Computed values

crystal; space group; system; theory; density of states within about 0.2 eV of the Fermi level [states/eV per atom]
BaCaSnBiO6; F-43m; at 3 GPa; DFT (LDA); 0.102